Calculated properties

Calculations on barite-type calcium sulphate with hybrid DFT (HSE06) yield a theoretical smallest valence-to-conduction band separation at the same k-point of 8.17 eV.

Calculations on Cs4BiSbCl12 in R-3m with hybrid DFT (HSE06) yield a theoretical smallest valence-to-conduction band separation at the same k-point of 1.37 eV.